amorphous SiO2 with 4.1 OH per nm², reaction [C2H3O2]* + RuCp2 → C5H5* + [C2H3O2]Ru(C5H5) (RuCp2 = bis(cyclopentadienyl)ruthenium) at a full inhibitor layer of acetic acid (bound by AcOH + OH* → C2H3O2* + H2O; 3.4 per nm²), less one molecule per cell,, 1.45 nm² cell, gas at 10 Pa; transition-state theory on ωB97M-V//r²SCAN+rVV10 (remark: not checked against measurements; from a constrained structure, not a true saddle; one patch of a glass that a learned potential made; the slab has a lower form; with estimated vibrations); log10 of the first-order rate constant for reaction of the adsorbed species, in s⁻¹, at 250 °C -19.4